Computed values

Mg2O8SiSnZn2 (Imm2, orthorhombic) was studied in r2SCAN+D3(BJ)-ATM, where its computed band gap Eg equals 2.66 eV.
Phosphorus substituting for sulfur in HfSTe (P3m1, trigonal) (on 1 of 9 sublattice sites) was studied in PBE+D3(BJ), where its energy of substitution equals 1.65 eV.